Computed values

r2SCAN predicts that AgSe2 (No. 58) has a field gradient Vzz (Ag) of -1.35 ×10²¹ V/m², a field gradient's asymmetry (Ag) of 0.60, a field gradient Vzz (Se) of 38.8 ×10²¹ V/m² and a field gradient's asymmetry (Se) of 0.16.